First-principles data

Task: estimate the PBE0-D3(BJ)//ωB97X-D3(BJ) result for the gas-phase dissociative electron attachment e⁻ + IrCp(C2H4) → IrCp⁻ + C2H4 (remark: not checked against measurements).
Answer: 0 K thermochemical threshold energy 1.92 eV

Task: estimate the r2SCAN ΔSCF on r2SCAN+rVV10 geometries result for a surface Mo atom (bonded to 10 Mo, and to 2 C of the adsorbate; 0.1 Å above the adsorbate-free surface's top heavy atom) beside reacted hexafluorobutadiene (split into C4F4 (on Mo) and 2 × F (on Mo)) on bare Mo(110) surface (areal coverage of 0.89 per square nanometer) (remark: its lab check passed, but had no case like this; other products may be lower).
Answer: binding energy of the Mo 3d5/2 photoemission line (zero at the Fermi level, calibrated using one measured line) 227.74 eV, XPS chemical shift of Mo 3d5/2 from the substrate component -0.16 eV, initial-state Mo 3d5/2 chemical shift referenced to the substrate signal -0.07 eV and final-state contribution to the Mo 3d5/2 core-level shift relative to the substrate peak -0.09 eV

Q: What does optB88-vdW//r2SCAN+rVV10 give for the reaction N-H* + RuCpEt(CO)2 → N-RuEt(CO)2* + CpH (RuCpEt(CO)2 = dicarbonyl(cyclopentadienyl)(ethyl)ruthenium) on a-Si3N4 with 4.3 NH2/nm² and 4.3 NH/nm² (1.16 nm² of surface per supercell) (remark: not checked against measurements; its edge-sharing tetrahedra may be unusually reactive; one patch of a glass that a learned potential made; the slab has a lower form)?
A: The energy of the adsorbed products relative to the separated reactants is 0.15 eV, the reaction energy to the fully separated products, referenced to the separated reactants is 0.88 eV and the reaction energy for desorption of the gaseous product is 0.73 eV.

Task: estimate the HSE06 on r2SCAN+rVV10 geometries result for a free-standing (100) film of 5 cation layers cut from cubic (Fm-3m) HfO2 (bare, held to its symmetry) (remark: not checked against measurements; keeps its phase only while its symmetry is held; the k-mesh can miss a band edge).
Answer: EA (bulk band edge, mean of both faces) 3.48 eV